Calculated properties

According to DFT-PBEsol, FeCo3Au3 (Cm) has a ΔHf of 0.16 eV/atom.
At the DFT-PBEsol level, LaTeO (Cmce) (+1.5% biaxial strain in the (001) plane) shows a theoretical bandgap of 0.00 eV.
According to r2SCAN+D4, C₄H₈N₁₀O₈ (P1̄) (remark: doubtful) has an orientationally averaged effective hole mass (harmonic average) of 6.868 mₑ.
According to BLYP, Ni₇PtCoFe₃ (Pmmm) has a density of states N(E) averaged over approximately EF ± 0.4 eV of 0.840 states/eV per atom, a spin polarisation in the vicinity of the Fermi level of -59.00 % and a maximum atom-resolved spin moment of 2.827 Bohr magnetons.
According to MACE-MPA-0 (machine-learned potential), HfNi₂Si (Pmma) has a modulus of rigidity (Hill average) of 71.54 GPa, a Young's modulus (Voigt–Reuss–Hill average) of 188.8 GPa, a Voigt-Reuss-Hill Poisson ratio ν_VRH of 0.320, a polycrystalline longitudinal elastic wave velocity vl of 5.218 km/s, a vt (polycrystal) of 2.688 km/s and an elastic Debye temperature θD of 375.6 K.
At the LDA (VWN) level, Ni₇W (Fm3̄m) (+0.8% uniaxial strain along [111]) (remark: doubtful) shows a net magnetization of 0.00 μB/atom.
At the PET-OMAD-S (machine-learned potential) level, Tl₆YLu (P4/mmm) (remark: without LO-TO splitting) shows a maximum zone-center phonon frequency (no LO-TO splitting) of 118 cm⁻¹.
At the PET-OMat-S+D3(BJ) (machine-learned potential) level, Bi₄Te₂S (R3̄m) shows a ΔHf of -0.22 eV/atom.